Calculations on N on Si's site near the interface of pseudomorphic Si0.75Ge0.25 on Si(001) (depth in Si0.75Ge0.25 = 0.3 Å relative to interface 1, first-shell neighbours 1×Ge, 3×Si) with HSE06 (remark: one site in one model; this method missed its lab check) yield a vertical level above valence band of Si0.75Ge0.25 (charge +1 to 0) of 0.21 eV, a relaxation energy after the vertical transition (charge +1 to 0) of 0.17 eV, a vertical level above valence band of Si0.75Ge0.25 (charge 0 to +1) of -0.15 eV, a relaxation energy after the vertical transition (charge 0 to +1) of 0.19 eV and a mass-weighted displacement ΔQ between the charge states (+1/0) of 1.9 amu^½ Å.